First-principles data

orthorhombic Si<sub>2</sub>Se (Cmcm, #63), scheme: MBD-FI, parts: layers by the tool for HSE06 with many-body dispersion -> exfoliation energy in HSE06 without a dispersion term -2.7 meV/Å²
orthorhombic MgPt<sub>4</sub>Ag (Cmmm, #65) by r2SCAN -> net moment 0.00 μB per atom
(110) tetragonal TaAu surface (P4/mmm, #123) by r2SCAN -> work function 4.40 eV
trigonal MgZnSeS (P3m1, #156), P-on-S substitution (P<sub>S</sub>) by r2SCAN, against HSE06's band edges -> defect's donor level, below the conduction-band bottom 2.56 eV, defect's acceptor level, above the valence-band top 0.95 eV, defect's deepest level, from the nearer band edge 0.95 eV
monoclinic Ag<sub>2</sub>HgGeSeS<sub>3</sub> (Cm, #8) by r2SCAN -> theoretical band gap 0.43 eV
orthorhombic BaZn<sub>2</sub>O<sub>3</sub> (Cmc2<sub>1</sub>, #36) by r2SCAN -> bulk modulus 102 GPa
(100) tetragonal Be<sub>2</sub>GeSiP<sub>4</sub> surface (I-4, #82) by r2SCAN -> surface energy 1.24 J/m²
orthorhombic La<sub>4</sub>CoCu<sub>3</sub> (Pmm2, #25) by r2SCAN+rVV10 -> mean energy of a set of vacancies 0.93 eV
chalcopyrite cadmium tin phosphide (I-42d, #122) by the study of doping limits (r2SCAN+rVV10, against HSE06's band edges) -> n-type doping limit below the conduction-band bottom -0.28 eV, p-type doping limit above the valence-band top 0.13 eV
orthorhombic CaTiO3 (Pnma), (001) surface by r2SCAN -> ionization potential 6.41 eV
RhGe (Pnma) by r2SCAN -> bulk modulus 170 GPa
monoclinic Ca<sub>2</sub>PtRhO<sub>6</sub> (C2/m, #12), neutral O vacancy (V<sub>O</sub>) by r2SCAN -> change of the net moment by a vacancy 0.00 μB